Calculated properties

Formula & Case & Theory & Remark & Result \\
\hline
am-InGaZnO$_{4}$ & O atom (neighbours Zn at 1.94 Å (which has 4 O), Zn at 1.95 Å (4 O), In at 2.11 Å (5 O), Zn at 2.33 Å (5 O)), melt-quench model no. 1, without defects, 1 eV smearing, energy calibration from the experimental ZnO peak position & r2SCAN with half a core hole & not checked against measurements; a learned potential made the glass & O K-edge XANES peak height (absolute cross section, peak 1 of 3) 1.31 Mb; oxygen K-edge photoabsorption cross section at peak 2 of 3 0.55 Mb; O K-edge XANES peak cross-section (peak 3 of 3) 0.44 Mb \\
In-Zn-O in the amorphous phase (In:Zn at. ratio 1:1) & O atom (neighbours Zn at 1.93 Å (which has 4 O), Zn at 1.99 Å (4 O), In at 2.10 Å (6 O), In at 2.24 Å (6 O)), melt-quench model no. 4, without defects, 1 eV smearing, energy calibration from the experimental ZnO peak position & LAK with a full core hole on r2SCAN geometries & not checked against measurements; a learned potential made the glass & O K-edge XANES peak height (absolute cross section, peak 1 of 2) 0.90 Mb; oxygen K-edge photoabsorption cross section at peak 2 of 2 0.70 Mb \\